{"compound": "diamond cubic Si", "space_group": "Fd-3m", "system": "neutral Si vacancy, 54-atom cell", "method": "PBEsol", "remark": "doubtful", "net spin magnetic moment per cell [Bohr magnetons]": 0.249, "largest local spin magnetic moment μ_spin [Bohr magnetons]": 0.015}
{"compound": "ordered Sc0.5In0.5N", "space_group": "No. 12", "method": "PBEsol", "calculated largest gap near EF [eV]": 1.114, "calculated electronic gap between occupied and empty levels [eV]": 1.114}